Simulation summary

Task: estimate the ωB97X-D3(BJ) result for an intermediate of the gas-phase ligand exchange SnCl2 + AlH(CH3)2 → SnHCl + Al(CH3)2Cl (singlet, with both the old and the new bonds).
Answer: r(Sn–Cl) of the scissile bond 2.59 Å, Sn-Cl Mayer bond order (bond broken by the reaction) 0.51, r(Al–H) of the scissile bond 1.76 Å, Al-H Mayer bond order (bond broken by the reaction) 0.43, r_Sn–H (bond formed during the reaction) 1.94 Å and tin-hydrogen bond order from Mayer analysis for the bond that the reaction forms 0.49

Task: estimate the rev-vdW-DF2 result for Zr(CH3)Br3 adsorbed on Al-terminated D023-ZrAl3(110) (remark: this method missed its lab check).
Answer: formation energy relative to Zr(s), HBr(g), CH4(g) and H2(g) -5.97 eV

Q: What does TASK on r2SCAN geometries give for AlSb (F-43m) with 6.25% of the Sb atoms replaced by S (1.1×10²¹ cm⁻³) (periodic array of neutral dopants, at the undoped r2SCAN+rVV10 lattice, no spin-orbit coupling) (remark: the same calculation in HSE06 missed its lab check; the band is ill-defined, so it's taken as rigid; dopant states pin the Fermi level, so the carrier count is an estimate)?
A: The E_F − E_V is 2.237 eV.

Q: What does r²SCAN give for an interstitial Mo atom in normal-density a-SiO2 generated by bond switching (charge 0, mean over cells) (remark: not checked against measurements; the glass is a bond-switching model)?
A: The energy barrier to migrate 10 Å from the most stable site is 2.13 eV.

Q: What does RPA on r2SCAN's orbitals give for a single interstitial Na atom in a-Sc2O3 (charge +1, mean over cells) (remark: not checked against measurements; a learned potential made the glass; a lower path may be missing; from 1 of 2 cells)?
A: The barrier change versus r2SCAN for 10 Å migration from the most stable site is 0.09 eV.

Task: estimate the r2SCAN+rVV10 result for a 4-atom Al cluster on the bare, p(2×2)-reconstructed Ge(100) surface with buckled dimers (lowest form found, unreacted with the surface) (remark: this method missed its lab check; the intact adatom is only metastable).
Answer: per-atom dissociation energy of the supported cluster into isolated adatoms 0.48 eV

Task: estimate the HSE06 result for Co on Sn's site in rutile SnO2 [P42/mnm] (charge +1, spin 1, about C2v symmetry, nucleus: Co with 6 O at 1.81 to 1.99 Å, part of the defect and with the most spin) (remark: transition-metal guests' couplings missed their lab check; the ground state is unsure; the orbital term is left out, and may be large).
Answer: ⁵⁹Co principal hyperfine coupling constant (smallest in magnitude) 0.24 MHz, principal component of A(⁵⁹Co) with intermediate magnitude -17.3 MHz, largest-magnitude principal value of the ⁵⁹Co hyperfine tensor -201 MHz and core spin-polarization correction to the ⁵⁹Co isotropic hyperfine parameter a_iso -131 MHz

Q: What does HSE06 give for polar o-HfO2 co-doped on the cation sublattice with Mg (6.25%) and Mo (6.25%) (stress-free, one quasi-random Hf28Mg2Mo2O64 cell)?
A: The one third of the trace of the static dielectric tensor at fixed strain is 23.4, the ε_aa(0) at fixed strain, a being the long axis is 19.2, the clamped static relative permittivity along b is 25.4 and the static relative permittivity ε_r along the polar c-axis at constant strain is 25.6.

Task: estimate the r2SCAN ΔSCF on r2SCAN+rVV10 geometries result for a C atom (in C8H19N2OW; bonded to N and 3 C; one of 2 alike) of the adsorbed product of the step O-W(NtBu)2(NMe2)* + H2O → O-W(NtBu)2(OH)* + HNMe2 (earlier: W(NtBu)2(NMe2)2 binds at O-H and loses NMe2 as HNMe2) on amorphous InGaZnO4 with 6.9 OH per nm² (coverage 0.86 per nm²) (remark: its lab check passed, but had no case like this; one small patch, and a learned potential made the glass; the surface is metastable, as it has a lower form; the product may have lower forms).
Answer: C 1s binding energy (referenced to the vacuum level of the adsorbate-free surface, calibrated to one measured line) 290.73 eV

Task: estimate the HSE06 result for an iridium-for-silicon substitution in beta-Si3N4 [#176] (charge -1, spin 1, about Cs symmetry, nucleus: N with 2 Si at 1.66 Å and 1 Ir at 2.03 Å, 2.03 Å from the atom with the most spin, mean of 2 alike) (remark: the ground state is unsure).
Answer: smallest-magnitude principal value of the ¹⁴N hyperfine tensor 3.30 MHz, principal component of A(¹⁴N) with the second-largest magnitude 6.07 MHz, largest-magnitude principal component of the nitrogen-14 hyperfine interaction 11.1 MHz and core spin-polarisation contribution to the ¹⁴N Fermi contact term -2.88 MHz

Task: estimate the r²SCAN result for oxygen vacancy (V_O) in the vicinity of the HfO2/GaN(0001) interface (3.7 Å into the amorphous HfO2 from interface 1, the Ga face, (0001), of GaN against HfO2, at a site bonded to 3 Hf, Fermi level at the VBM of GaN, against O2 molecules) (remark: one site in one model; includes a wider rearrangement of the stack; not converged with the cell's size; a lower structure may be missing; not checked against measurements).
Answer: formation energy of the defect with charge q = +2 -0.08 eV

Task: estimate the optB88-vdW//rev-vdW-DF2 result for the reaction Al(CH3)(Cp)* → Al(Cp)* + CH3* on Al-terminated NiAl(100) (remark: the same calculation in rev-vdW-DF2 missed its lab check; an adsorbate's ring lies on the surface, and has nearly left its metal; the saddle is mainly another motion than the bond's breaking).
Answer: forward barrier E_a,fwd, referenced to the adsorbed reactant 0.64 eV

Task: estimate the r²SCAN result for a Ga atom (bonded to 4 O; 2.82 Å from the defect) at interstitial H (charge -1; as a hydroxyl; nearest metals Ga at 2.3 Å, Zn at 2.4 Å, Zn at 2.7 Å, In at 2.8 Å and Ga at 2.8 Å) in amorphous 1:3:2 indium-gallium-zinc oxide (remark: not checked against measurements; a learned potential made the glass; metals trap two of the electrons, and in HSE06 such forms are almost never as stable as charge +1; includes a lasting rearrangement of the glass; without the cell's charged background, about 0.2 eV higher per unit of positive charge; with the core hole its sign may differ).
Answer: Ga 1s binding energy shift without final-state effects, relative to the Ga average in the defect-free film 0.19 eV and Ga 1s BE shift (initial state only, same atom, defective minus pristine) 0.23 eV

Q: What does r2SCAN + Landauer transport give for the Ta-doped Σ3 (111)[1-10] coherent twin grain boundary of fcc Ir (substituting for Ir, 1.3 solute atoms per nm²) (remark: this method missed its lab check on pure metals' clean boundaries; may not be converged)?
A: The segregation-induced change in GB specific resistance is 0.0857 fΩ m², the resistance-area product is 0.184 fΩ m², the electron reflection coefficient R (mean) is 25.8 % and the Landauer conductance per unit cross-sectional area is 1.404 ×10¹⁵ S/m².

Q: What does optB88-vdW//rev-vdW-DF2 give for the reaction Co(CO)3(NO)(g) + 3/2 O2(g) → Co(s) + 3 CO2(g) + NO(g) (remark: this method missed its lab check, putting depositions too far uphill)?
A: The electronic energy change of the reaction, ΔE is -5.68 eV, the ΔG at 200 °C with each gas at 1 bar is -6.34 eV, the ΔG at 300 °C with each gas at 1 bar is -6.48 eV and the ΔG at 400 °C with each gas at 1 bar is -6.62 eV.

Q: What does r2SCAN+rVV10//rev-vdW-DF2 give for the reaction MoH2Cp2(g) + 16 N2H4(g) → Mo(s) + 10 HCN(g) + 22 NH3(g) (remark: this method missed its lab check, putting depositions too far uphill)?
A: The electronic energy change of the reaction, ΔE is -10.11 eV, the ΔG at 200 °C with each gas at 1 bar is -22.80 eV, the ΔG at 300 °C with each gas at 1 bar is -25.14 eV and the ΔG at 400 °C with each gas at 1 bar is -27.49 eV.

Q: What does r2SCAN on HSE06 geometries give for an aluminum-for-germanium substitution in α-quartz GeO2 [#152] (charge +1, spin 1, about C2 symmetry, nucleus: Ge with 4 O at 1.72 to 1.75 Å, 3.76 Å from the atom with the most spin, mean of 2 alike) (remark: the isotropic part lacks core polarization)?
A: The a_iso(⁷³Ge) is 2.01 MHz and the anisotropic ⁷³Ge hyperfine coupling constant b (A∥ = a + 2b) is -0.08 MHz.

Task: estimate the RPBE//r2SCAN+rVV10 result for the reaction H* + H* → H2(g) (recombinative desorption) at two top atoms that face each other across a trough (In-H and N-H) on otherwise adsorbate-free InN(10-10) surface (1.61 nm² cell) (remark: not checked against measurements).
Answer: reaction energy to the separated products 1.31 eV, reaction energy to the adsorbed products, before desorption 1.35 eV and desorption energy of the volatile product -0.04 eV

Q: What does HSE06 on r2SCAN geometries give for an O atom (bonded to 1 In and 3 Ga; 3.66 Å from the defect) at interstitial H (charge -1; as a hydroxyl; nearest metals Ga at 2.3 Å, In at 2.4 Å, In at 2.5 Å, In at 2.7 Å and In at 2.8 Å) in In-Ga-O in the amorphous phase (In:Ga at. ratio 2:1) (remark: such values missed their lab check; a learned potential made the glass; it may ionize in a larger cell; metals trap two of the electrons, and in HSE06 such forms are almost never as stable as charge +1)?
A: The ¹⁷O C_Q is -1.65 MHz.

Task: estimate the r2SCAN-D4/SMD//B3LYP-D4 result for the aqueous cleavage of the Si-O bond of SiF3-OSiH3 (a cluster model of SiO2) by HF2⁻ (no further explicit waters, etchant at 1 mol/L, associative path) (remark: this method missed its lab check; with so few waters the barrier may be far off).
Answer: ΔG‡(25 °C, largest rise from reactants or any earlier minimum) 55.0 kJ mol⁻¹ and log10 of the pseudo-first-order Eyring rate constant per bond in s⁻¹ at 25 °C and 1 mol/L etchant 3.2

Q: What does ωB97X-D3(BJ) give for Ru(CO)4 + GeH4 → RuH(GeH3)(CO)4 (gas phase, oxidative addition)?
A: The internuclear distance R(Ge-H) of the ruptured bond in the reaction product is 2.77 Å, the Mayer bond order of the broken Ge-H bond in the product is 0.00, the product Ru-Ge bond length (bond formed by the reaction) is 2.51 Å, the Mayer's bond order for the new ruthenium-germanium bond in the reaction product is 0.74, the product Ru-H bond length (bond formed by the reaction) is 1.63 Å and the Mayer's bond order for the new ruthenium-hydrogen bond in the reaction product is 0.83.

Q: What does RPBE give for a lone In adatom on stepped Hf(0001) at the B step (triangular microfacet) (remark: the same calculation in r2SCAN+rVV10 missed its lab check on barriers; the program warned about an electronic state)?
A: The ledge diffusion barrier, hopping at the foot of the step is 0.279 eV.

Q: What does PBEsol give for the band of the O-H stretch of weakly hydrogen-bonded OH bonded to Si (the lower in wavenumber of 2 such; one mode per cell) at the reacting site before the step O-HfI3* + NH3 → O-HfI2(NH2)* + HI (earlier: HfI4 binds at O-H and loses I as HI) on α-cristobalite SiO2(101) with 4.9 single silanols per nm² (1.6 nm² cell)?
A: The average length of the bonds undergoing the stretching vibration is 0.986 Å.

Task: estimate the RPBE//rev-vdW-DF2 result for the reaction ZrF4(g) + 4 SiH4(g) → ZrSi2(s) + 2 SiF2(g) + 8 H2(g) (remark: this method missed its lab check, putting depositions too far uphill).
Answer: electronic energy change of the reaction, ΔE 2.80 eV, ΔG at 200 °C with each gas at 1 bar -0.18 eV, ΔG at 300 °C with each gas at 1 bar -0.74 eV and ΔG at 400 °C with each gas at 1 bar -1.31 eV

Q: What does rev-vdW-DF2 give for CH3CC* on Si-terminated RhSi(011) (MnP prototype, b < a < c) at a preadsorbed Si coverage of 15.2 nm⁻² (1.58 nm² cell)?
A: The nearest surface Si distance from adsorbate C is 1.90 Å, the longest intra-adsorbate C-C bond length is 1.53 Å and the C-H bond length of the adsorbed species is 1.10 Å.

Task: estimate the rev-vdW-DF2 result for the reaction AlH(CH3)2* → AlH(CH3)* + CH3* on the Al/Sc termination of Al3Sc(111) precovered by Cl at 8.6 per nm² (1.16 nm² cell) (remark: this method missed its lab check on clean surfaces' barriers; it binds differently on the clean surface).
Answer: coverage-induced shift of the transition-state energy from its clean-surface value, both relative to the gas phase 1.04 eV

Task: estimate the r²SCAN result for an O atom (bonded to 3 Ga; 3.58 Å from the defect) at interstitial H (charge -1; as a hydroxyl; nearest metals Ga at 2.5 Å, Zn at 2.5 Å, Zn at 2.5 Å, Zn at 2.6 Å and Ga at 2.7 Å) in Ga-Zn-O in the amorphous phase (Ga:Zn at. ratio 2:1) (remark: such values missed their lab check; a learned potential made the glass; metals trap two of the electrons; includes a lasting rearrangement of the glass).
Answer: ¹⁷O C_Q 6.06 MHz and asymmetry parameter η of the electric field gradient tensor 0.29

Task: estimate the HISS result for a Si dangling bond (backed by three Si, a centre of the Pb family) with added F near the interface of Si2N2O/Si(001) (0.9 Å into the Si from interface 1) (remark: one site in one model; shallow levels aren't counted; a lower structure may be missing).
Answer: stable charge state throughout the Si band gap 0.00 e

Q: What does HSE06 on r2SCAN geometries give for an O atom (bonded to 1 In, 1 Ga and 1 Zn at 1.88 to 2.04 Å) in amorphous In-Ga-Zn oxide (In:Ga:Zn = 1:4:1) (defect-free, quenched sample 8) (remark: such values missed their lab check; a learned potential made the glass)?
A: The ¹⁷O C_Q is 5.42 MHz.

Task: estimate the HSE06 result for interstitial Ni in Dy2O3 [Ia-3] (remark: a lower state may be missing; this method missed its lab check on levels).
Answer: no-phonon line energy for hole trapping by the defect in charge state +1 2.75 eV, E_rel (h⁺ capture at q = +1) 1.70 eV, free-to-bound emission peak (radiative hole capture, initial q = +1) 1.05 eV and PL FWHM (300 K, hole capture, initial charge +1) 0.77 eV

Task: estimate the rev-vdW-DF2 result for NH2NH adsorbed on Ru(0001) precovered with 2.9 PF3 per nm² (1.02 nm² cell).
Answer: nearest surface Ru distance from adsorbate N 2.12 Å, N-H bond length of the adsorbed species 1.03 Å and adsorbate N–N bond length 1.45 Å

Task: estimate the HSE06 result for a germanium-for-aluminum substitution adjacent to a germanium-for-aluminum substitution in α-Al2O3 [#167] (charge +1, spin 1/2, about C3 symmetry, nucleus: O with 2 Al at 1.85 to 1.88 Å and 1 Ge at 1.93 Å, 2.25 Å from the atom with the most spin, mean of 3 alike) (remark: this charge is never the stable one).
Answer: ¹⁷O A_iso -57.9 MHz, anisotropic ¹⁷O hyperfine coupling constant b (A∥ = a + 2b) -11.1 MHz, net spin within the atom's Voronoi cell 0.070 electrons, local s-channel spin population (PAW-sphere projection) 0.007 electrons and p-orbital spin population in the atom's PAW sphere 0.051 electrons